First-principles data

Task: estimate the LDA result for a parallel WSi2N4 bilayer with the top layer sliding from AbBcBbA BcCaCcB to AbBcBbA CaAbAaC stacking (1 GPa out-of-plane compression, bottom-to-top site notation, anions capitalized) (remark: not checked against measurements).
Answer: energy of a shear domain wall (Frenkel-Kontorova model) 1.763 eV/nm, energy of a tensile domain wall (Frenkel-Kontorova model) 2.964 eV/nm and width of a tensile domain wall (Frenkel-Kontorova model) 11.21 nm